First-principles data

## L12 scandium trialuminide
optB86b-vdW results
Poisson's ratio from the Hill-averaged bulk and shear moduli: 0.187
polycrystalline longitudinal elastic wave velocity v_l: 7.707 km/s
transverse wave speed c_T in a polycrystalline solid: 4.782 km/s
Θ_D (elastic): 609.1 K
expt.: Poisson's ratio 0.22 (L1_2, 298 K)

## cubic barium titanate [No. 221], (001) in-plane biaxial strain of +3%, no out-of-plane cell relaxation
PET-OMAD-S (machine-learned potential) results
strain-induced change in total energy: 25.81 meV atom⁻¹
average of the two in-plane principal stresses (tension taken as positive): 10.20 GPa